Computed values

Compound & Space group & Functional & Average volume per atom [Å3/atom] \\
\hline
IrRhZnGa & No. 216 & MACE-MPA-0 (machine-learned potential) & 14 \\